## W2Au (space group C2/m)
WC results
remark: doubtful: it includes the strain energy of another functional's geometry
enthalpy of formation: 0.34 eV/atom

## MoIrCo (space group P21/m)
LDA results
remark: doubtful: it includes the strain energy of another functional's geometry
enthalpy of formation: -0.21 eV/atom

## SrMgPd2Si2 (space group P-3m1)
OFR2 results
remark: doubtful: it includes the strain energy of another functional's geometry
enthalpy of formation: -0.67 eV/atom

## Mn6FeInO2 (space group Fm-3m)
revTPSS results
remark: doubtful: it includes the strain energy of another functional's geometry
enthalpy of formation: -0.23 eV/atom

## Ti3Pd3GeSi2 (space group Imm2)
WC results
remark: doubtful: it includes the strain energy of another functional's geometry
enthalpy of formation: -0.67 eV/atom

## Ba2ZnWO6 (space group R-3m)
HSE06 results
enthalpy of formation: -2.50 eV/atom

## Sc8AsP3S4 (space group R-3m)
PBEsol results
enthalpy of formation: -1.82 eV/atom

## Tl2TaSCl5 (space group I4mm)
PET-MAD-S 1.6 (machine-learned potential) results
enthalpy of formation: -1.39 eV/atom

## La4CuIn3 (space group P4/mmm)
optPBE-vdW results
remark: doubtful: it includes the strain energy of another functional's geometry
enthalpy of formation: -0.44 eV/atom

## GeTiO4 (space group C2)
LDA results
remark: doubtful: it includes the strain energy of another functional's geometry
enthalpy of formation: -2.49 eV/atom

## Ta2Pt9Ni (space group P4/mmm)
HSE06 results
remark: doubtful
enthalpy of formation: -0.71 eV/atom

## NaBaOH (space group P4/nmm)
PBEsol results
enthalpy of formation: -1.37 eV/atom

## Pt3MoSe6Te2 (space group Pmm2)
rev-vdW-DF2 results
enthalpy of formation: -0.10 eV/atom

## Ti2HgBr4 (space group C2/m)
r2SCAN+rVV10 results
enthalpy of formation: -1.25 eV/atom

## LaAu4Ag (space group F-43m)
PET-OMat-S (machine-learned potential) results
enthalpy of formation: -0.48 eV/atom

## La3Li2Ga2 (space group C2/m)
r2SCAN results
enthalpy of formation: -0.34 eV/atom